Calculated properties

When the point defect Hᵢ in LiCaYBr₆ (P-31c) is calculated with r2SCAN+rVV10 with HSE06 band edges, the transition level above valence band (+1/-1) is 2.94 eV and the transition level below conduction band (+1/-1) is 2.28 eV.